Simulation summary

When a surface O atom (bonded to H and Hf, and to Mo of the adsorbate; accepting an H bond from O; 0.1 Å above the adsorbate-free surface's top heavy atom) beside intact adsorbed MoO2Cl2 on hydroxylated monoclinic HfO<sub>2</sub> (-111) facet with 2.3 terminal OH and 2.3 μ-OH groups per nm² (coverage 0.76 × 10¹⁴ cm⁻²) is calculated with r2SCAN on r2SCAN+rVV10 geometries, the ground-state q<sub>Bader</sub>(O) is -1.30 e and the net Bader charge of the core-ionized oxygen atom, core-hole charge included is -0.82 e. When an O atom (bonded to 3 Ru of the surface) of adsorbed atomic O on Ru(0001), with a quarter layer of O in hcp hollows (2×2) (coverage 0.99 per nm²) is calculated with r2SCAN on r2SCAN+rVV10 geometries (remark: a bond of the surface opens), the ground-state q<sub>Bader</sub>(O) is -0.84 e, the net Bader charge of the core-ionized oxygen atom, core-hole charge included is -0.64 e and the Bader electron gain ΔN of the adsorbate in response to core ionization (overestimates the transferred charge) is 0.80. We ran r2SCAN on r2SCAN+rVV10 geometries on an O atom (in H2HfO2; bonded to H and Hf; one of 2 alike) of the adsorbed product of the step O-H* + O-Hf(OH)3* → (O)2Hf(OH)2* + H2O (earlier: HfCl4 binds at O-H and loses Cl as HCl, then H2O replaces the grafted group's Cl with OH, releasing HCl (three times)) on amorphous SiO2 with 4.1 OH per nm² (coverage 0.69 per nm²) (remark: one small patch, and a learned potential made the glass; the surface is metastable, as it has a lower form; the product may have lower forms) and found that its ground-state q<sub>Bader</sub>(O) is -1.29 e, its net Bader charge of the core-ionized oxygen atom, core-hole charge included is -0.88 e and its Bader electron gain ΔN of the adsorbate in response to core ionization (overestimates the transferred charge) is 0.21. We ran r2SCAN on a vacancy–vacancy defect pair (V<sub>O</sub>–V<sub>O</sub>) in InGaZnO<sub>4</sub> (IGZO) [P2/m] (Ga and Zn ordered in rows, charge 0, on the O site with 2 Ga at 1.88 to 2.15 Å and 2 Zn at 1.97 Å, atom: O with 2 Ga at 1.92 to 1.95 Å and 2 Zn at 2.03 to 2.25 Å, 2.6 Å from the defect) (remark: the vacancy's electrons may be shared out unevenly) and found that its O Bader charge q (ground state) is -1.29 e and its change in O Bader charge relative to the perfect crystal is 0.01 e. We ran r2SCAN on r2SCAN+rVV10 geometries on an O atom (bonded to C, and to Ir of the surface) of intact adsorbed acetone on uncovered (111) face of iridium (coverage 0.98 × 10¹⁴ cm⁻²) and found that its ground-state q<sub>Bader</sub>(O) is -1.14 e, its net Bader charge of the core-ionized oxygen atom, core-hole charge included is -0.74 e and its Bader electron gain ΔN of the adsorbate in response to core ionization (overestimates the transferred charge) is 0.74. When an O atom (bonded to 1 Al at 1.76 Å and 2 Hf at 2.03 to 2.08 Å; bonded to the added Al; 4.0 Å into the amorphous HfO2 from the electrode's outer plane) at Al on Hf's site (3.1 Å into the amorphous HfO2 from the electrode's outer plane) in a stack of TiN(001)/a-HfO<sub>2</sub>/TiN(001) stack with 5.2 extra O atoms per nm² is calculated with r2SCAN (remark: one small model of the interface; the stack has a lower, rebuilt form; includes a wider rearrangement of the stack), the q<sub>Bader</sub>(O) in the ground state is -1.44 e and the electron gain on the core-hole atom in bands within about 1 eV of the Fermi level is 0.00. When a surface O atom (bonded to 3 Mo, and to Hf of the adsorbate; 0.2 Å above the adsorbate-free surface's top heavy atom; one of 2 alike) beside intact adsorbed HfI4 on Mo(110)-(2×1) with 0.5 ML of O in threefold hollow sites (coverage 0.89 × 10¹⁴ cm⁻²) is calculated with r2SCAN on r2SCAN+rVV10 geometries, the ground-state q<sub>Bader</sub>(O) is -1.22 e, the net Bader charge of the core-ionized oxygen atom, core-hole charge included is -0.81 e and the peak-to-peak variation of the initial-state oxygen 1s shift among like atoms is 0.20 eV. We ran r2SCAN on r2SCAN+rVV10 geometries on a surface O atom (bonded to H and 2 Al, and to Zn of the adsorbate; donating 2 H bonds to O; level with the adsorbate-free surface's top heavy atom; one of 2 alike) beside the adsorbed product of the step O-H* + ZnEt2 → O-ZnEt* + C2H6 on hydroxylated (0001) surface of α-Al<sub>2</sub>O<sub>3</sub> with a bridging OH density of 15.3 nm⁻² (coverage 0.73 × 10¹⁴ cm⁻²) (remark: the product may have lower forms) and found that its ground-state q<sub>Bader</sub>(O) is -1.51 e, its net Bader charge of the core-ionized oxygen atom, core-hole charge included is -0.95 e and its peak-to-peak variation of the initial-state oxygen 1s shift among like atoms is 0.31 eV.